{"compound": "β-Si3N4(0001) with 6.0 × 10¹⁴ F/cm² and 6.0 × 10¹⁴ NH/cm²", "system": "etch step (*N)2(*NH)SiF + HF(g) → (*N)(*NH)SiF2 + *NH (HF breaking the Si-N back bond (to *N)), supercell cross-section 1.50 nm²", "method": "r2SCAN+rVV10", "remark": "the product has a lower form", "bond length d_Si–F in the product for the bond formed in the reaction [Å]": 1.59, "bond length d_N–H in the product for the bond formed in the reaction [Å]": 1.01}